Computed values

rev-vdW-DF2 run on Ti(N(CH3)2)2(CH3)Cl adsorbed on Al-terminated γ-TiAl(110) finished: shortest bond from adsorbate Ti to surface Al = 2.76 Å, shortest bond from adsorbate Ti to surface Ti = 2.78 Å, shortest bond from adsorbate C to surface Al = 2.20 Å, shortest bond from adsorbate N to surface Al = 1.97 Å, shortest bond from adsorbate Cl to surface Al = 2.42 Å, Ti-C bond length within the adsorbate = 2.30 Å